When MgO (Fm-3m) is measured, the electron affinity is 1.2 eV. Within PBE+D3, a (001) slab of magnesium oxide (MgO) (t_film = 8.5 Å) is found to have an electron affinity (EA) of 1.6 eV.
A (111) slab of bcc indium (t_film = 7.7 Å) was studied in r2SCAN+SOC (remark: doubtful), where its density of states at the Fermi level equals 0.279 states/eV per atom.
A (101) slab of barium manganese arsenide (BaMn2As2) (#139) (t_film = 11.2 Å) was studied in AM05 (remark: not the ground state), where its DOS near EF (about ±0.2 eV) equals 0.652 states/eV per atom, its spin polarization near EF equals -12.83 % and its maximum site-projected spin moment equals 3.220 μB.
Within SevenNet-0 (machine-learned potential), Hg on the Ga site (Hg_{Ga}) in ordered In1.5Ga0.5O3 (#146) (sublattice concentration 1/4) is found to have an energy of substitution of 4.6 eV.
The (11-20) surface of TaNbCN (R3m) (4.7 Å film) was studied in SevenNet-l3i5 (machine-learned potential), where its γ_surf equals 2.5 J/m^2.
Within PBEsol, Ti2SeS (Imm2) is found to have a DOS near EF (about ±0.2 eV) of 0.190 states/eV per atom.
Within PBEsol, the (110) surface of CoNi3B2 (Fmm2) (3.6 Å film) is found to have an average nearest-neighbour interatomic distance of 1.938 Å, a slab thickness between the outermost nuclei of 2.565 Å and a shortest interatomic distance of 1.863 Å.
Within PBEsol, Ag3NbTeS3 (#160) is found to have a mass density of 4.937 g/cm³, an average nearest-neighbour interatomic distance of 2.431 Å, a lattice parameter a of 8.704 Å, a c-axis length of 9.848 Å, a S–neighbour distance averaged over the 4 closest atoms of 2.455 Å and a Te–neighbour distance averaged over the 4 closest atoms of 2.723 Å.
Within revPBE, Ag6InSn (#25) is found to have a DOS near EF (about ±0.4 eV) of 0.299 states/eV per atom.
Ge on the Si site (Ge_{Si}) in α-cristobalite silica (#92) (sublattice concentration 1/8) was studied in LDA (remark: doubtful: it includes the strain energy of another functional's geometry), where its energy of substitution equals 4.1 eV.
Y on the Th site (Y_{Th}) in FeB-type thorium monosilicide (sublattice concentration 1/16) was studied in r2SCAN, where its DOS near EF (about ±0.4 eV) equals 0.657 states/eV per atom.
Within PBE0, Ga on the Sn site (Ga_{Sn}) (4-fold site) in SnSi2CGe2 (#156) (sublattice concentration 1/6) (remark: doubtful) is found to have a total spin magnetic moment of the cell of 0.500 μB and a maximum site-projected spin moment of 0.065 μB.
Te on the I site (Te_{I}) in silver iodide (AgI) (#139) ((001)-oriented, in-plane biaxial strain of -0.8%, 1 of 16 sites doped) was studied in PET-OMat-S (machine-learned potential) (remark: doubtful: it relaxed to a cell whose proportions differ from the given one's by over 8%), where its energy of substitution equals 0.7 eV.
Within PBEsol, a (001) slab of Ta2VC3 (#71) (t_film = 9.2 Å) is found to have an average nearest-neighbour interatomic distance of 2.108 Å, a slab thickness between the outermost nuclei of 7.630 Å and a shortest interatomic distance of 2.060 Å.
Sb on the Se site (Sb_{Se}) in iron selenide (FeSe) (#129) (25% Sb doping) was studied in rev-vdW-DF2 (remark: doubtful: the cells may be in different spin or electronic states, so their differences needn't come from the stated change), where its DOS near EF (about ±0.4 eV) equals 0.975 states/eV per atom, its spin polarization near EF equals -31.68 %, its total spin magnetic moment of the cell equals 2.651 μB and its maximum site-projected spin moment equals 0.741 μB.
Within PBEsol, a (100) slab of bismuth oxysulfide (Bi2O2S) (#139) (t_film = 3.8 Å) is found to have an electron affinity (EA) of 3.4 eV.
Bi3Se4 (#166) was studied in PBE, where its DOS near EF (about ±0.2 eV) equals 0.396 states/eV per atom.
Within r2SCAN, Pb substituting for Ti (next to 2 C and 4 N) in Ti2CN (Pmmn) (12.5% Pb) is found to have a DOS near EF (about ±0.4 eV) of 0.350 states/eV per atom.
A freestanding sheet of In3Se2S (#8) (1-layer) was studied in PBEsol+D3, where its electron affinity (EA) equals 4.6 eV.
CoNi2Al3 (#164) was studied in r2SCAN, where its theoretical bandgap equals 0.0 eV.
Within PBE+D3(BJ), TaReS4 (Pm) is found to have a theoretical bandgap of 0.6 eV.
Neutral Hg on the Se site (Hg_{Se}) in Cd2HgS2Se (#156) ((0001) biaxial strain ε = +1.6% (indexed on the ordered crystal's axes), 24 atoms per cell, elemental reference states) was studied in PBE+D3 (remark: doubtful: it includes the strain energy of another functional's geometry), where its E_form equals 2.0 eV.
Pb4TeS3 (Pm-3m) was studied in PET-OMat-S (machine-learned potential), where its bulk modulus B0 equals 47 GPa.
In2SiGeO7 (#8) was studied in SevenNet-l3i5+D3(BJ) (machine-learned potential), where its G_VRH equals 50.45 GPa, its isotropic Young's modulus in the Voigt–Reuss–Hill (VRH) scheme equals 133.9 GPa, its max. Γ phonon freq. (computed cell) equals 1043 cm-1, its E_mix (ref. In2Si2O7 and In2Ge2O7, both C2/m) equals 3.190 meV atom⁻¹, its Voigt-Reuss-Hill Poisson ratio ν_VRH equals 0.327 and its isotropic aggregate VP equals 6.107 km/s.
Within PET-OMat-S (machine-learned potential), NbW2MoSi8 (Cmmm) is found to have a bulk modulus B0 of 202 GPa.
Within PBEsol, RuRh2CoAl4 (#99) is found to have an elastic constant C33 of 361.1 GPa, an elastic constant C44 of 126.7 GPa, a Voigt-Reuss-Hill Poisson ratio ν_VRH of 0.257, an isotropic aggregate VP of 6.922 km/s, a S-wave velocity of the polycrystalline material of 3.958 km/s and a Debye temperature ΘD from the average sound velocity of 561.2 K.
TaNb3O10 (P1) was studied in r2SCAN (remark: doubtful: it includes the strain energy of another functional's geometry), where its ΔEf equals -2.9 eV/atom.
Within PET-OMat-S (machine-learned potential), a neutral Cr vacancy in TaMo2CrN4 (P-6m2) (32-atom cell, from the pure elements) is found to have an E_form of 1.6 eV.
Within PBE+D3(BJ), a freestanding sheet of portlandite CaH2O2 (1-layer) is found to have a theoretical bandgap of 3.7 eV.
Within r2SCAN+D3(BJ)-ATM, a (10-10) slab of Pt2Al3 (#164) (t_film = 7.3 Å) (remark: doubtful) is found to have a DOS near EF (about ±0.2 eV) of 0.234 states/eV per atom.
A (10-10) slab of ordered Si0.5Ge0.5 (#166) (film thickness: 6.9 Å, termination: H) was studied in HSE06@PBE, where its electron affinity (EA) equals 3.1 eV.
Within PBE, Si2P2O (Cmc21) is found to have a ΔEf of -0.8 eV/atom.